Within r²SCAN, a neutral missing O atom in ordered Mg₀.₅Zn₀.₅O (R3̄m) (28-atom simulation cell, with respect to the elemental phases) is found to have a defect formation energy of 5.70 eV.